Calculated properties

The band of the Si-H stretch of SiH bonded to three Si (one mode per cell) at the reacting site after the step Si-H* + MoO2Cl2 → Si-MoO2Cl* + HCl on Si(100)-(2×1), with one H on each dimer atom (1.2 nm² cell) was studied in rev-vdW-DF2 (remark: the product may have lower forms), where its harmonic vibrational wavenumber ν̃ equals 2114 cm-1.

The band of the bend of OH bonded to Si (mixed with the motion of the slab's own bonds; the 3rd highest in wavenumber of 3 such; one mode per cell) at the reacting site after the step O-H* + HfCp(NMe2)3 → O-Hf(C5H5)(NMe2)2* + HNMe2 on α-cristobalite SiO2(101) with 4.9 single silanols per nm² (1.6 nm² cell) was studied in r2SCAN+rVV10 (remark: such values missed their lab check in r2SCAN+rVV10; the product may have lower forms), where its harmonic vibrational wavenumber ν̃ equals 986 cm-1.